[r²SCAN+rVV10] orthorhombic Hg8Pd20Ta11 (Immm): volumetric mass density = 14.21 g/cm^3, formation energy ΔE_cp relative to the most competing phases = 49 meV atom⁻¹, cohesive energy = 5.10 eV atom⁻¹, DOS at E_F = 0.53 per eV per atom
[r²SCAN+rVV10] tetragonal Cd3MgY8Se16 (P-4m2): volumetric mass density = 4.90 g/cm^3, formation energy ΔE_cp relative to the most competing phases = 5 meV atom⁻¹, cohesive energy = 4.81 eV atom⁻¹
[r²SCAN+rVV10] CoSiTe (Pbca): volume per atom = 17 Å^3/atom
[HSE06] monoclinic SnMgF4 (C2): calculated smallest valence-to-conduction band separation at the same k-point = 4.48 eV
[r²SCAN+rVV10] monoclinic Y3SbTe6 (C2/m): volume per atom = 35 Å^3/atom
[r2SCAN] PbTcO3 (Cmc21): volume per atom = 14 Å^3/atom
[r²SCAN+rVV10] tetragonal Cd4HgTeSe4 (I-4): volume per atom = 30 Å^3/atom
[r²SCAN+rVV10] orthorhombic Zn6As3Br2Cl (Pbam), (010) surface: surface formation energy = 0.2 J m⁻²
[r2SCAN] MgSi2O5 (Pbcn): calculated band gap = 5.3 eV
[HSE06] tetragonal GaKPo2 (I4/mcm): magnetization M = 0.0 Bohr magnetons per atom
[r2SCAN] monoclinic vanadium(II) phosphate (P2_1/c): incompressibility = 99 GPa
[r2SCAN] rhombohedral Ga2Sc3Fe2O10 (R-3m) (remark: the magnetic order is undecided): magnetization M = 0.0 Bohr magnetons per atom
[r2SCAN] chrysoberyl (beryllium aluminum oxide), (211) surface (remark: may be polar): surface formation energy = 2.3 J m⁻²
[r²SCANh] orthorhombic IrLaO3 (Pnma): formation energy per atom = -2.3 eV atom⁻¹
[r²SCANh] Rb32AcTi7O31F (P1): formation energy ΔE_cp relative to the most competing phases = 20 meV atom⁻¹
[HSE06] orthorhombic CdAg2GeS4 (Pna2_1): calculated smallest valence-to-conduction band separation at the same k-point = 2.02 eV, calculated band-gap energy (incl. SOC) = 2.01 eV, volumetric mass density = 4.71 g/cm^3, formation energy ΔE_cp relative to the most competing phases = -16 meV atom⁻¹; vs measured: band gap = 2.32 eV (orthorhombic, Pna2_1), density = 4.827 g/cm³ (orthorhombic, Pna2_1, X-ray density)
[r2SCAN] hexagonal BeTa4B7 (P6_3/mmc), (10-11) surface: surface formation energy = 2.1 J m⁻²
[r²SCANh] triclinic ReZn16P7N24 (P1): calculated band gap = 1.7 eV
[HSE06] defect chalcopyrite CdAl2Te4 (I-4): calculated smallest valence-to-conduction band separation at the same k-point = 2.58 eV, calculated band-gap energy (incl. SOC) = 2.28 eV
[HSE06] triclinic Ba8Mo8O33 (P1): calculated smallest valence-to-conduction band separation at the same k-point = 4.94 eV, calculated band-gap energy (incl. SOC) = 4.86 eV
[r2SCAN] La2NiSi (P21/m): shear modulus μ = 24 GPa, modulus of elasticity = 64 GPa
[HSE06] orthorhombic Os2ThP2 (Pnma): calculated smallest valence-to-conduction band separation at the same k-point = 0.74 eV, calculated band-gap energy (incl. SOC) = 0.59 eV
[r2SCAN] orthorhombic LaO4 (Pcca) (remark: the magnetic order is undecided): magnetization M = 0.2 Bohr magnetons per atom
[derived from HSE06, and from the study of self-trapping (r²SCAN, with the carrier's self-interaction removed), with any spin-orbit correction] orthorhombic cesium bismuth double molybdate (Pccm): calculated energy gap, corrected for any spin-orbit coupling, minus the depth of the self-trapped electron state below the CBM = 1.65 eV